Computed values

Crystal & Case & Theory & Remark & Lowest eigenvalue of ε(0) & Second-largest principal static dielectric constant & Largest principal static dielectric constant \\
\hline
rutile TiO2 with 4 V for Ti and 1 Ti vacancy in 12 formula units & lowest arrangement found, stress-free, space group P1, the ideal rutile cell's axes a ≤ b, single domain at 0 K and fixed strain & PBEsol & the same calculation in r2SCAN+rVV10 missed its lab check; the cell is polar, so this may be a frozen ferroelectric's response; undoped rutile TiO2 comes out much too soft & 70.9 & 101 & 149 \\
perovskite SrHfO3 with 1 Zn for Hf and 2 La for Sr in 8 formula units & lowest arrangement found, stress-free, space group P1, pseudocubic axes a ≤ b ≤ c, single domain at 0 K and fixed strain & r²SCAN+rVV10 with PBEsol's Born charges and ε∞ & this method missed its lab check & 26.1 & 26.5 & 29.4 \\
perovskite-type SrHfO3 with 2 Na on the Sr sublattice and 1 vacancy on the O sublattice per 8 formula units & most favorable arrangement found, cell and ions relaxed, space group Pm, pseudo-cubic axes with a ≤ b ≤ c, monodomain fixed-strain response at 0 K & LDA & the same calculation in r2SCAN+rVV10 missed its lab check & 22.2 & 26.8 & 28.1 \\